{"formula": "IrO10Si4", "sg": "P4/ncc", "xc": "rVV10", "magnetization M [μB per atom]": 0.20}
{"formula": "cubic Laves phase Co2Y", "case": "+1.6% biaxial strain in the (111) plane, other dimensions held", "experimental value": "unstrained Co2Y (amorphous): saturation moment per atom = 1.07 μB (approximate, moment per Co atom)", "xc": "mBEEF", "magnetization M [μB per atom]": 0.61}
{"formula": "Al2CoO8S", "sg": "Cmmm", "case": "+0.8% biaxial strain in the (001) plane", "xc": "hybrid DFT (HSE06)", "magnetization M [μB per atom]": 0.08}
{"formula": "Fe6In2SbSn", "sg": "P-6m2", "case": "spins alternating (11-20) planes", "xc": "DFT (r2SCAN)", "magnetization M [μB per atom]": 0.00}